{"formula": "gas-phase DEA channel Y(NH₂)₂ + e⁻ → Y(NH₂) + NH₂⁻", "xc": "PBE0-D3(BJ)//ωB97X-D3(BJ)", "remark": "not checked against measurements", "thermochemical threshold at 0 K [eV]": 3.22}
{"formula": "aqueous-phase deprotonation step [PtCl₃(OH)(H₂O)₂] → [PtCl₃(OH)₂(H₂O)]⁻ + H⁺", "xc": "PBE0-D3(BJ)/SMD//B3LYP-D4 with 12 explicit outer waters", "remark": "the same calculation in ωB97M-V/SMD missed its lab check; the method's mean absolute error on like measurements is 2.2 log units; a species may have a lower form", "−log K_a at 25 °C": 2.5}
{"formula": "4H-SiC", "case": "carbon-site chlorine (Cl_C), 4H polytype, charge 0, spin 1/2, on the hexagonal site of C, about Cs symmetry, nucleus: C with 4 Si at 1.88 to 1.89 Å, 4.38 Å from the atom with the most spin, mean of 2 alike", "xc": "DD-PBE0 on HSE06 geometries", "isotropic ¹³C hyperfine coupling constant [MHz]": 20.5, "dipolar part of the ¹³C hyperfine interaction, (A∥ − A_iso)/2 [MHz]": 1.55, "Voronoi spin population of the atom [electrons]": 0.016}
{"formula": "gas-phase dissociative ionization e⁻ + ZrCl2(OMe) → ZrCl2 + OCH3⁺ (rearranged) + 2 e⁻", "xc": "B2GP-PLYP-D3(BJ)//ωB97X-D3(BJ)", "remark": "not checked against measurements", "thermochemical threshold at 0 K [eV]": 12.53}
{"formula": "pristine W(110)", "case": "bis(ethylbenzene)molybdenum adsorbed on a full inhibitor layer of butylphosphonic acid (bound by BuPO3H2 → PC4H10O3* + ½ H2; 5.4 per nm²), 1.48 nm² cell", "xc": "r2SCAN+rVV10", "remark": "not checked against measurements", "molecular adsorption energy (negative if bound) [eV]": -0.64}
{"formula": "clean a-InGaZnO₄ slab", "case": "Si atom (bonded to 4 Cl, and to O of the surface) of intact adsorbed SiCl4, coverage 0.86 per nm²", "xc": "r2SCAN ΔSCF on r2SCAN+rVV10 geometries", "remark": "not checked against measurements; one small patch, and a learned potential made the glass; at best metastable, as a reacted form is lower", "ΔE_B(Si 2p3/2) relative to Si bound to 4 Cl in SiCl₄(g) [eV]": -0.89, "initial-state Si 2p3/2 chemical shift referenced to Si bonded to 4 Cl atoms in the free SiCl₄ molecule [eV]": 0.47, "final-state effect on the Si 2p3/2 core-electron binding energy shift from Si bonded to 4 Cl in gaseous SiCl₄ [eV]": -1.36}
{"formula": "Si-N bond-breaking reaction in wet etching of silicon nitride by aqueous F⁻ (cluster model Si(OH)₃-NHSiH₃)", "case": "3 further explicit waters, etchant at 1 mol/L, associative path", "xc": "r2SCAN-D4/SMD//B3LYP-D4", "remark": "this method missed its lab check; the change with temperature is unreliable; ωB97M-V's Si-N barriers are far below those from measured etch rates", "log10(k_Eyring/s⁻¹) per bond at 80 °C with 1 mol/L etchant": 3.8}
{"formula": "Br-doped 2H-WS₂ (P63/mmc, 6.25% of S sites substituted, 2.3×10²¹ cm⁻³)", "case": "bulk layered crystal, periodic array of neutral dopants, at the undoped r2SCAN+rVV10 lattice, no spin-orbit coupling", "xc": "LAK on r2SCAN+rVV10 geometries", "remark": "the same calculation in HSE06 missed its lab check", "cc component of the optical mass tensor for undoped host bands rigidly filled to the same electron density [mₑ]": 0.753, "basal-plane (⊥ c) electron conductivity mass of the pristine host under equivalent rigid-band n-type doping [mₑ]": 0.602}
{"formula": "Mg/Hf co-substituted wurtzite AlN with cation-site fractions of 4.17% Mg and 4.17% Hf", "case": "stress-free, one quasi-random Al44Mg2Hf2N48 cell, single domain", "xc": "LDA", "remark": "the same calculation in r2SCAN+rVV10 missed its lab check", "d33 [pm/V]": 7.9, "d31 [pm/V]": -3.2, "d15 [pm/V]": -3.2, "d33,f piezo coefficient of a clamped thin film (c-axis direction) [pm/V]": 5.64}
{"formula": "monoclinic HfO₂", "case": "hafnium-site tin (Sn_Hf), neutral", "xc": "r²SCAN", "on-site IFC of Sn (softest axis) [eV/Å²]": 20.5, "on-site IFC of Sn (intermediate axis) [eV/Å²]": 24.3, "Sn self-force constant along the stiffest principal axis [eV/Å²]": 26.0}
{"formula": "pseudomorphic rhodium on silver (110)", "case": "1 monolayer", "xc": "r2SCAN+rVV10", "WF [eV]": 4.60, "shortest adlayer–Ag(substrate) interatomic distance, first adlayer [Å]": 2.69, "QTAIM (Bader) charge per atom of the first layer [e]": -0.08, "absolute Hirshfeld spin moment per atom of the top layer [μ_B]": 1.12, "d-band center of the top layer relative to the Fermi level [eV]": -1.27}
{"formula": "H-transfer step from adsorbed CH₃C(CH)CH₃ to the Cu(111) surface, CH₃C(CH)CH₃* → CH₃C(CH)CH₂* + H*", "xc": "harmonic transition-state theory on rev-vdW-DF2", "remark": "this method missed its lab check on barriers", "log₁₀ of the forward rate constant k_f (s⁻¹) at 200 °C": 2.4, "log₁₀ of the forward rate constant k_f (s⁻¹) at 300 °C": 4.1, "log₁₀ of the forward rate constant k_f (s⁻¹) at 400 °C": 5.4, "base-10 logarithm of the per-site reverse rate constant in s⁻¹ at 300 °C and unit coverages": 7.1}
{"formula": "amorphous In-Ga-Zn oxide (In:Ga:Zn = 1:4:1)", "case": "Ga atom (neighbours O at 1.84, 1.85 and 1.87 Å; H at 1.55 Å; nearest metal Zn at 2.94 Å; 1.55 Å from the defect) at interstitial H (charge -1; as H on metal; nearest metals Ga at 1.5 Å, Zn at 1.7 Å, Ga at 2.9 Å, Ga at 3.3 Å and Ga at 3.4 Å)", "xc": "r²SCAN", "remark": "not checked against measurements; a learned potential made the glass; usually not the lowest form at this charge; without the cell's charged background, about 0.2 eV higher per unit of positive charge; with the core hole its sign may differ", "ΔE_B(Ga 1s, initial state) with respect to the pristine-film Ga average [eV]": -0.06, "initial-state chemical shift of the Ga 1s XPS binding energy from the same atom's defect-free value [eV]": -0.30}
{"formula": "V_Ga–3H near the a-Al₂O₃/a-InGa₃Zn₂O₈ interface", "case": "2.2 Å into the amorphous InGa3Zn2O8 from interface 1", "xc": "r²SCAN", "remark": "one site in one model; includes a wider rearrangement of the stack; not checked against measurements", "passivation energy gain relative to 3 free H atoms (positive = bound), for charge +1 both with and without the added atoms [eV]": 12.78, "passivation energy gain relative to 3 free H atoms (positive = bound), for charge 0 both with and without the added atoms [eV]": 13.52, "energy released on binding 3 free H atoms, for E_F = E_VBM of amorphous InGa₃Zn₂O₈ [eV]": 13.60}
{"formula": "CH₃NCH adsorbed on the (110) facet of Mo₃Si with Si as the terminating layer", "xc": "rev-vdW-DF2", "shortest C-Si distance (adsorbate C, surface Si) [Å]": 2.05, "shortest C-Mo distance (adsorbate C, surface Mo) [Å]": 2.13, "shortest N-Si distance (adsorbate N, surface Si) [Å]": 1.93, "shortest N-Mo distance (adsorbate N, surface Mo) [Å]": 2.18, "C–H bond length in the adsorbate [Å]": 1.10, "max. C-N bond length (adsorbate) [Å]": 1.47}
{"formula": "CH₃C(CH₃)NH adsorbed on the (110) facet of Al₃Ta with Al as the terminating layer", "xc": "r2SCAN+rVV10//rev-vdW-DF2", "remark": "the same calculation in rev-vdW-DF2 missed its lab check on binding energies", "ΔG of adsorption at 200 °C and a pressure of 10 Pa, harmonic adsorbate model [eV]": -0.08, "ΔG of adsorption at 300 °C and a pressure of 10 Pa, harmonic adsorbate model [eV]": 0.17, "ΔG of adsorption at 400 °C and a pressure of 10 Pa, harmonic adsorbate model [eV]": 0.42}
{"formula": "clean ruthenium (0001) surface", "case": "ordered monolayer of the phosphonic acid C6H7O3P (R-PO(OH)2 → RPO3H* + ½ H2, R = phenyl)", "xc": "r2SCAN+rVV10 on rev-vdW-DF2 geometries", "remark": "not checked against measurements; a small difference, which magnifies errors", "ΔE per added molecule (3.17 → 3.97 molecules/nm², ΔE < 0 favorable) [eV]": -3.4, "ΔE per added molecule (3.97 → 4.54 molecules/nm², ΔE < 0 favorable) [eV]": -2.9}
{"formula": "3C-GaP", "case": "gallium-site indium (In_Ga), neutral", "xc": "PBEsol", "d(In–P) for the 4 closest P atoms [Å]": 2.50, "In–P stretching force constant for the 4 nearest P neighbors [eV/Å²]": 6.8}
{"formula": "an isolated pair of neutral Na and Xe atoms", "case": "lowest electronic state found, relative to the separate atoms", "xc": "scalar-relativistic PBE0", "remark": "not checked against measurements", "interaction energy at a separation of 1.2 Å [eV]": 51.00, "interaction energy at a separation of 1.3 Å [eV]": 36.84, "interaction energy at a separation of 1.4 Å [eV]": 27.06, "interaction energy at a separation of 1.5 Å [eV]": 19.97, "interaction energy at a separation of 1.6 Å [eV]": 14.71, "interaction energy at a separation of 1.8 Å [eV]": 7.851}
{"formula": "clean NiSi(010) with adsorbed CO, face indexed in Pnma with b the shortest axis", "case": "coverage 0.89 per nm², intact", "xc": "r2SCAN+rVV10", "remark": "the thin slab distorts; the surface is metastable, as it has a lower form", "Bader charge on the adsorbate (net, positive for electron loss) [e]": -0.19, "ΔWF on adsorption [eV]": 0.04}
{"formula": "Si(111):H", "case": "reaction PH3(g) + H* → PH2* + H2(g) (exchange with a surface group; the two bonds swap partners) at a surface Si atom, 1.15 nm² cell", "xc": "r2SCAN+rVV10", "remark": "not checked against measurements", "forward reaction barrier from the adsorbed state [eV]": 2.06, "energy of the transition state above the separated reactants [eV]": 1.95, "reverse barrier from the adsorbed products [eV]": 2.28, "max(E_j − E_i) over all states i and later states j of the reaction path, including the desorbed state [eV]": 2.06}
{"formula": "wurtzite ZnO with uncompensated vacancies on 2.08% of the O sites", "case": "stress-free, Zn48O47 cell", "xc": "HSE06", "remark": "not checked against measurements", "a-axis length [Å]": 3.242, "unit-cell dimension along the c axis [Å]": 5.209}
{"formula": "amorphous gallium zinc oxide with an atomic Ga:Zn ratio of 1:1", "case": "H atom (of a hydroxyl; nearest O at 0.977 and 2.00 Å; its O has Zn at 2.05 Å (which has 4 O), Zn at 2.05 Å (4 O), Ga at 2.19 Å (5 O)) at interstitial H (charge +1; as a hydroxyl; nearest metals Zn at 2.4 Å, Zn at 2.4 Å, Zn at 2.5 Å, Ga at 2.6 Å and Ga at 2.7 Å)", "xc": "HSE06 on r2SCAN geometries", "remark": "such values missed their lab check, which had only other elements; a learned potential made the glass; includes a lasting rearrangement of the glass", "electric quadrupole coupling constant C_Q of the ²H nucleus [MHz]": 0.259, "asymmetry parameter of the nuclear quadrupole interaction": 0.07}
{"formula": "8-cation-layer free-standing (100) slab of NaCl-type MgO (Fm-3m)", "case": "at -2% biaxial strain, bare", "xc": "HSE06 on r2SCAN+rVV10 geometries", "remark": "not checked against measurements; the k-mesh can miss a band edge", "ionisation energy (mean of both faces) [eV]": 6.10, "average electron affinity (EA) of the top and bottom surfaces [eV]": 0.99, "theoretical band gap (counting any surface states) [eV]": 5.11}
{"formula": "elementary step C₂H₆* → C₂H₅* + H* at the Co/Si-terminated (100) surface of CoSi", "xc": "optB88-vdW//rev-vdW-DF2", "remark": "the same calculation in rev-vdW-DF2 missed its lab check", "forward activation barrier from the adsorbed reactant [eV]": 0.76, "E_a,app (from the gas-phase reactant) [eV]": 0.36}
{"formula": "coincidence interface of NiAl(110) with N-terminated wurtzite AlN(000-1)", "case": "matched at 8:11 surface cells, rotated by 12.4°, AlN strained by 3.7% and -2.7%", "xc": "RPBE", "remark": "not checked against measurements; an idealized interface; the partner is strained, as a thick film wouldn't be; a lower structure may exist; its electronic or magnetic state is unsure", "work of cleaving inside the NiAl, leaving its interfacial layer attached [J m-2]": 2.81}
{"formula": "gaseous SiMe2(OMe)", "case": "name: methoxodimethylsilicon", "xc": "PBE0-D3(BJ)//ωB97X-D3(BJ)", "remark": "not checked against measurements", "ionisation energy (vertical) [eV]": 7.25, "AIE [eV]": 6.03, "EA_v [eV]": 0.22, "adiabatic electron affinity E_ea [eV]": 0.82, "VDE (anion) [eV]": 1.41}
{"formula": "gas-phase reaction Al(N(CH3)2)F2 → Al(CH3NCH2)F + HF", "xc": "ωB97M(2)//PBE0-D3(BJ)", "remark": "not checked against measurements", "molar enthalpy of reaction at 298 K [kJ/mol]": 357.0}
{"formula": "reaction NbOCl₂(g) + e⁻ → NbCl₂⁺(g) + O⁻(g) + e⁻", "xc": "B2GP-PLYP-D3(BJ)//ωB97X-D3(BJ)", "remark": "not checked against measurements", "thermochemical threshold at 0 K [eV]": 14.17}
{"formula": "amorphous In-Zn oxide (In:Zn = 1:3)", "case": "O atom (bonded to 1 In and 3 Zn at 1.95 to 2.14 Å), defect-free, quenched sample 2", "xc": "r2SCAN with semicore states", "remark": "such values missed their lab check; a learned potential made the glass; the sign means little, as η is near 1", "¹⁷O quadrupole coupling constant (C_Q) [MHz]": -2.00}
{"formula": "an N dangling bond (backed by two Si) near the interface of Si3N4 on Si(001)", "case": "0.1 Å into the amorphous Si3N4 from interface 2", "xc": "HSE06", "remark": "one site in one model", "net spin magnetic moment in charge state 0 [μ_B]": 1, "shortest bond length of the N atom, to Si, charge state 0 [Å]": 1.652, "IAO charge of the N atom, charge state 0 [e]": -0.99, "Hirshfeld spin on the main spin-bearing atom, N, q = 0 [μ_B]": 0.29}
{"formula": "free pair of neutral vanadium and gold atoms", "case": "lowest electronic state found, positive if the Au end is positive", "xc": "scalar-relativistic r2SCAN", "electric dipole moment at an internuclear distance of 0.3 Å [D]": 1.58, "electric dipole moment at an internuclear distance of 0.35 Å [D]": 1.51, "electric dipole moment at an internuclear distance of 0.4 Å [D]": -1.44, "electric dipole moment at an internuclear distance of 0.45 Å [D]": -1.50, "electric dipole moment at an internuclear distance of 0.5 Å [D]": -1.34, "electric dipole moment at an internuclear distance of 0.6 Å [D]": -3.44}